ruthenium aluminide (space group Pm3̄m), Ru-site Rh by r2SCAN + defect scattering theory (remark: not checked against measurements) -> residual resistivity in the dilute limit 0.689 μΩ cm per at.%